Mn₂PdNiSb₂ (R3m), (0001) biaxial strain, ε = +2% | PBEsol | atomic volume: 18.1 A^3/atom
Au₃Cu₄In₂ (C2/m) | PBEsol | atomic volume: 15.3 A^3/atom
Sr3Ag4Si2 (C2/m) | r2SCAN | atomic volume: 25.8 A^3/atom
Pb3SnCd2Se6 (P-3m1) | r2SCAN | atomic volume: 26.9 A^3/atom